Simulation summary

With DFT-PBE, we obtain for rhombohedral Ag₂Ba₂Se₃ in No. 166 an average volume per atom of 29.5 Å3/atom.

Calculations on tetragonal ordered Cs₀.₅Rb₀.₅CrBr₃ in No. 123 with r²SCAN+rVV10 yield a ρ_calc of 4.58 g/cm^3, a ΔE vs. competing phases of 3 meV per atom, a cohesive energy (E_coh) of 3.24 eV per atom and a total DOS at the Fermi energy of 0.17 per eV per atom.